At the r2SCAN level, amorphous As-Te-Sb-Ge (30 at.% Te, 20 at.% Sb and 5 at.% Ge, balance As) (remark: a learned potential made the glass) shows a static dielectric constant of 27.5.
According to r2SCAN with HSE06's shift, amorphous As-Se-Sb (35 at.% Se and 25 at.% Sb, balance As) (remark: a learned potential made the glass; this method failed a lab check: Tauc gap, between like materials) has a calculated Tauc gap of 1.01 eV.
At the r2SCAN level, amorphous W5IrB4 (remark: a learned potential made the glass) shows a density of 15.90 g/cm³ and a formation energy of -0.00226 eV/atom.
According to r2SCAN+rVV10, amorphous SiB1.692C3.077N1.923 (density 3.021 g/cm³) (remark: a learned potential made the glass) has a Young's modulus of 391 GPa, a mean coordination of 3.54, a mean bond length of 1.591 Å, a formation energy of -0.142 eV/atom and a pressure of 11 GPa.
According to r2SCAN, amorphous Se-Ge-Si-Ga (25 at.% Ge, 20 at.% Si and 11 at.% Ga, balance Se) (remark: a learned potential made the glass) has a static dielectric constant of 14.5.
At the r2SCAN with HSE06's shift level, amorphous silicon boron oxide (B/(Si+B) = 0.39) (remark: a learned potential made the glass) shows a calculated Tauc gap of 8.44 eV and a refractive index at 633 nm of 1.474.
At the r2SCAN with HSE06's shift level, amorphous Si50B22Zn18Al10 oxide (remark: a learned potential made the glass) shows a calculated Tauc gap of 5.40 eV and a refractive index at 633 nm of 1.511.
According to r2SCAN+rVV10, amorphous AlSiBON (16.7 at.% Al, 15 at.% Si, 11.1 at.% B, 28.6 at.% O and 28.6 at.% N) (remark: a learned potential made the glass) has a density of 2.743 g/cm³, a Young's modulus of 159 GPa, a mean coordination of the cations of 3.88, a mean bond length of 1.714 Å and a formation energy of -1.96 eV/atom.
At the r2SCAN with HSE06's shift level, amorphous SiBON (32.4 at.% Si, 8.6 at.% B, 21.2 at.% O and 37.7 at.% N) (remark: a learned potential made the glass) shows a calculated Tauc gap of 4.81 eV and a refractive index at 633 nm of 1.831.
At the r2SCAN with HSE06's shift level, amorphous Sb50Ge20S30 (remark: a learned potential made the glass; this method failed a lab check: Tauc gap, between like materials) shows a calculated Tauc gap of 0.271 eV.
According to r2SCAN, amorphous lanthanum hafnium lead silicon oxide (Hf/(La+Hf+Pb+Si) = 0.3, Pb/(La+Hf+Pb+Si) = 0.2, Si/(La+Hf+Pb+Si) = 0.06) (remark: a learned potential made the glass) has a static dielectric constant of 22.1.
According to r2SCAN, amorphous Se-Sb-As-S (35 at.% Sb, 15 at.% As and 5 at.% S, balance Se) (remark: a learned potential made the glass) has a static dielectric constant of 25.8.
According to r2SCAN+rVV10, amorphous Si78La22 oxynitride with 35% N (remark: a learned potential made the glass) has a density of 3.647 g/cm³, a Young's modulus of 103 GPa, a mean coordination of the cations of 4.66, a mean bond length of 1.975 Å and a formation energy of -2.44 eV/atom.
At the r2SCAN+rVV10 level, amorphous SiLaON (35.1 at.% Si, 6.7 at.% La, 14 at.% O and 44.2 at.% N) (remark: a learned potential made the glass) shows a density of 3.683 g/cm³, a Young's modulus of 163 GPa, a mean coordination of the cations of 4.48, a mean bond length of 1.952 Å and a formation energy of -1.63 eV/atom.
At the r2SCAN+rVV10 level, amorphous Si35Y34Al31 oxynitride with 50% N (remark: a learned potential made the glass) shows a density of 3.893 g/cm³, a Young's modulus of 142 GPa, a mean coordination of the cations of 4.81, a mean bond length of 2.025 Å and a formation energy of -2.37 eV/atom.
At the r2SCAN level, amorphous SiAlON (29 at.% Si, 11.3 at.% Al, 29.3 at.% O and 30.5 at.% N) (remark: a learned potential made the glass) shows a static dielectric constant of 7.61.
At the r2SCAN with HSE06's shift level, amorphous hafnium lanthanum lutetium oxide (Hf0.78La0.12Lu0.1O1.89) (remark: a learned potential made the glass) shows a calculated Tauc gap of 5.53 eV and a refractive index at 633 nm of 2.051.
At the r2SCAN with HSE06's shift level, amorphous P15Si15Te50S20 (remark: a learned potential made the glass) shows a refractive index at 1550 nm of 3.552.
At the r2SCAN with HSE06's shift level, amorphous Se-Sb (42 at.% Sb, balance Se) (remark: a learned potential made the glass; this method failed a lab check: Tauc gap, between like materials) shows a calculated Tauc gap of 1.30 eV.
According to r2SCAN+rVV10, amorphous Sb44S39Te17 (remark: a learned potential made the glass) has a density of 4.871 g/cm³, a Young's modulus of 22.0 GPa, a mean coordination of 2.56, a mean bond length of 2.643 Å and a formation energy of -0.126 eV/atom.
According to r2SCAN, amorphous Si60Y40 oxynitride with 33% N (remark: a learned potential made the glass) has a static dielectric constant of 11.0.
At the r2SCAN+rVV10 level, amorphous hafnium lutetium silicon oxide (Lu/(Hf+Lu+Si) = 0.16, Si/(Hf+Lu+Si) = 0.11) (remark: a learned potential made the glass) shows a density of 8.438 g/cm³, a Young's modulus of 125 GPa, a mean coordination of the cations of 6.06, a mean bond length of 2.093 Å and a formation energy of -3.64 eV/atom.
At the r2SCAN+rVV10 level, amorphous Se-Sb-Ge-Te (26 at.% Sb, 18 at.% Ge and 9 at.% Te, balance Se) (remark: a learned potential made the glass) shows a density of 5.106 g/cm³, a Young's modulus of 21.0 GPa, a mean coordination of 2.70, a mean bond length of 2.600 Å and a formation energy of -0.131 eV/atom.
According to r2SCAN+rVV10, amorphous tantalum lanthanum hafnium oxide (La/(Ta+La+Hf) = 0.44, Hf/(Ta+La+Hf) = 0.06) (remark: a learned potential made the glass) has a density of 7.327 g/cm³, a Young's modulus of 80.7 GPa, a mean coordination of the cations of 6.50, a mean bond length of 2.244 Å and a formation energy of -3.44 eV/atom.